interstitial Si near the interface of Si4O5N2 on Si(001), 4.4 Å into the amorphous Si4O5N2 from interface 1, bonded to 1 N + 1 O at charge +2, bonded to 1 H + 1 N + 1 O + 1 Si at charge 0; DFT-r2SCAN (remark: one site in one model; shallow levels aren't counted; the defect moves or rebonds away from this site); stable charge across the gap of Si: 0.00 e
interstitial O near the interface of SiO2 on Si(001) under 1.5% biaxial tension, 0.5 Å into the Si from interface 1, bonded to 2 Si at charge 0; DFT-r2SCAN (remark: one site in one model; shallow levels aren't counted; includes a wider rearrangement of the stack; the defect moves or rebonds away from this site); stable charge across the gap of Si: 0.00 e